- free-standing (101) slab of polar orthorhombic (Pca21) Hf0.5Zr0.5O2 with 8 cation layers, polarization along c, alternating Hf/Zr cation planes, 37 Å² surface cell with 1 O added per face in a peroxo configuration: r2SCAN+rVV10 (remark: not checked against measurements; the bare film is only metastable; it may have no barrier to the lower form; only metastable) change in ionisation energy from the bare film (from the bulk band edge, mean of both faces) 0.74 eV